Simulation summary

r²SCAN run on Cr1 Fe1 N4 W2 (space group P21/m, #11) finished: mass per unit volume = 11.34 g cm⁻³, E_hull (compound itself excluded from the hull) = 56 meV/atom, atomization energy per atom = 5.91 eV atom⁻¹, total density of states (TDOS) at EF = 0.16 per eV per atom
r2SCAN+rVV10 run on Cs7 In5 Tl6 (space group R3c, #161) finished: mass per unit volume = 5.25 g cm⁻³, E_hull (compound itself excluded from the hull) = 51 meV/atom, atomization energy per atom = 2.04 eV atom⁻¹
r²SCAN run on AgTaTeO6 (space group Imma) finished: mass per unit volume = 6.27 g cm⁻³, E_hull (compound itself excluded from the hull) = 2 meV/atom, atomization energy per atom = 5.02 eV atom⁻¹
r²SCAN run on As1 Pt6 Te3 (space group R3m, #160) finished: mass per unit volume = 13.12 g cm⁻³, E_hull (compound itself excluded from the hull) = 48 meV/atom, atomization energy per atom = 4.65 eV atom⁻¹, total density of states (TDOS) at EF = 0.31 per eV per atom
optB86b-vdW run on Be2 C2 Sc1 (space group P-3m1, #164) finished: mass per unit volume = 3.19 g cm⁻³, E_hull (compound itself excluded from the hull) = 96 meV/atom, total density of states (TDOS) at EF = 0.37 per eV per atom
vdW-DF-cx run on 2H-MoTe2 finished: mass per unit volume = 7.88 g cm⁻³, E_hull (compound itself excluded from the hull) = -87 meV/atom [measured: density 7.8 g/cm³ (2H (α))]
r²SCAN run on Al1 Cu2 Ga1 S4 (space group I-4, #82) finished: mass per unit volume = 3.96 g cm⁻³, E_hull (compound itself excluded from the hull) = 1 meV/atom, atomization energy per atom = 4.09 eV atom⁻¹
r²SCAN run on B2 Cr1 V1 (space group Amm2, #38) finished: mass per unit volume = 6.03 g cm⁻³, E_hull (compound itself excluded from the hull) = 1 meV/atom, atomization energy per atom = 5.80 eV atom⁻¹, total density of states (TDOS) at EF = 0.55 per eV per atom
r²SCAN run on antiperovskite Mn3CuN finished: mass per unit volume = 6.60 g cm⁻³, E_hull (compound itself excluded from the hull) = 24 meV/atom, atomization energy per atom = 4.00 eV atom⁻¹, total density of states (TDOS) at EF = 0.29 per eV per atom
r²SCAN run on Be1 Mg1 O2 (space group I-42d, #122) finished: mass per unit volume = 3.00 g cm⁻³, E_hull (compound itself excluded from the hull) = 150 meV/atom, atomization energy per atom = 5.62 eV atom⁻¹
r2SCAN+rVV10 run on Cd1 Se3 Sn1 (space group C2221, #20) finished: mass per unit volume = 5.26 g cm⁻³, atomization energy per atom = 3.10 eV atom⁻¹
r²SCAN run on CsNiPb4 (space group I4/mcm) finished: mass per unit volume = 8.35 g cm⁻³, E_hull (compound itself excluded from the hull) = 91 meV/atom, atomization energy per atom = 2.86 eV atom⁻¹, total density of states (TDOS) at EF = 0.80 per eV per atom
r²SCAN run on FeAlN2 (space group P-4m2) finished: mass per unit volume = 4.26 g cm⁻³, E_hull (compound itself excluded from the hull) = 56 meV/atom, atomization energy per atom = 5.29 eV atom⁻¹
r²SCAN run on Ba1 Mg1 O6 Pt2 (space group Cmcm, #63) finished: mass per unit volume = 7.15 g cm⁻³, E_hull (compound itself excluded from the hull) = -25 meV/atom, atomization energy per atom = 4.91 eV atom⁻¹
r²SCAN run on Al4 O8 Si1 (space group F-43m, #216) finished: mass per unit volume = 3.66 g cm⁻³, E_hull (compound itself excluded from the hull) = 326 meV/atom, atomization energy per atom = 6.13 eV atom⁻¹ [measured: Al4 O8 Si1 (2:1 mullite, Pbam): density 3.125 g/cm³ (298 K, X-ray diffraction)]
r²SCAN run on Ge2 Tc5 W2 (space group I4mm, #107) finished: mass per unit volume = 12.77 g cm⁻³, E_hull (compound itself excluded from the hull) = 51 meV/atom, atomization energy per atom = 6.15 eV atom⁻¹, total density of states (TDOS) at EF = 0.52 per eV per atom